First-principles data

Formula & Case & Method & Remark & Quadrupole coupling C_Q of ¹⁷O [MHz] \\
\hline
low-density non-crystalline InGaZnO4 (mass density 5.53 g/cm³) & O atom (bonded to 1 In, 1 Ga and 1 Zn at 1.83 to 2.06 Å), defect-free, melt-quenched sample 4 & LAK on r²SCAN geometries & such values missed their lab check; a learned potential made the glass & 5.81 \\